Q: What does r²SCAN give for KTlHgSnTe4 [I222]?
A: The mean nearest-neighbour (NN) distance of potassium for a coordination number of 10 is 3.678 Å.